{"formula": "SrIn2Se4(011) surface", "sg": "Fddd", "case": "terminated by 4 Se, with In, In and Sr beneath, from the bulk band edges", "xc": "HSE06 hybrid DFT", "conduction band minimum below the vacuum level [eV]": 3.97}
{"formula": "delta-Y2S3", "case": "neutral sulfur vacancy, lattice site 2e, (x, y, z) = (0.55, 0.25, 0.58), at the S-rich chemical potential", "xc": "r2SCAN meta-GGA", "E_form [eV]": 4.18}